Computed values

r²SCAN on HSE06 geometries predicts that a F–vacancy defect pair (F_{O}–V_{O}) in zircon-type ZrSiO₄ (charge 0, spin 1/2, about Cs symmetry, nucleus: Zr with 7 O at 2.10 to 2.29 Å, 3.01 Å from the atom with the most spin) (remark: not checked against measurements; this charge is never the stable one) has a CQ(⁹¹Zr) of -30.2 MHz.

LAK ΔSCF on r²SCAN geometries gives a Ga atom (with a share of the trapped electrons; neighbours O at 1.94, 2.01 and 2.07 Å; nearest metal Zn at 2.46 Å; 1.85 Å from the defect) at an O vacancy holding one H (charge -1; as H on metal; the missing O was bonded to 1 In, 1 Ga and 1 Zn; nearest metals Zn at 1.7 Å, Ga at 1.9 Å, In at 2.6 Å, Ga at 3.0 Å and Ga at 3.4 Å) in amorphous multicomponent oxide with In, Ga and Zn cations in a mole ratio of 1:2:1 (remark: not checked against measurements; a learned potential made the glass; it may ionize in a larger cell; metals trap two of the electrons, and in HSE06 such forms are almost never as stable as charge +1; without the cell's charged background, about 0.2 eV higher per unit of positive charge) a XPS chemical shift ΔEb of the Ga 2p level relative to its mean in the defect-free film of -0.70 eV.

transition-state theory on RPBE//r²SCAN+rVV10 predicts that the reaction CH3* + H* → CH4(g) (recombinative desorption) at two bonded surface atoms (Al-CH3 and As-H) on otherwise clean AlAs(110) (1.36 nm² cell) (remark: r2SCAN+rVV10 missed its lab check on barriers; a higher saddle may lie on the way) has a common logarithm of the barrier-crossing rate coefficient in s⁻¹ at 400 °C of 3.2, a common logarithm of the barrier-crossing rate coefficient in s⁻¹ at 550 °C of 5.0 and a common logarithm of the barrier-crossing rate coefficient in s⁻¹ at 700 °C of 6.2.

rev-vdW-DF2 gives the splitting of surface-bound SiICH₃ into surface-bound CH₃ and SiI on the Si-terminated (210) face of HfSi (b shortest, a longest) (remark: this method missed its lab check) a forward activation barrier from the adsorbed reactant of 1.34 eV.